Calculated properties

When the point defect Mg_Al (next to 8 Al and 2 Ga) in orthorhombic GaAl (Amm2) (site fraction 1/15) is calculated with PBEsol, the DOS within ~0.4 eV of E_F is 0.384 states/eV per atom.
We ran LDA on Au substituting for Mo (11-fold site) in Mo3Al8 (C2/m) (11.1% Au) and found that its DOS within ~0.4 eV of E_F is 0.309 states/eV per atom.